First-principles data

HSE06 gives a ZrPd2Cu(100) slab [Pmmn, #59] (6.8-Å-thick slab) a calculated band-gap energy of 0.00 eV.